DFT results

- 2H-InAgO2: r2SCAN meta-GGA bulk modulus B 127 GPa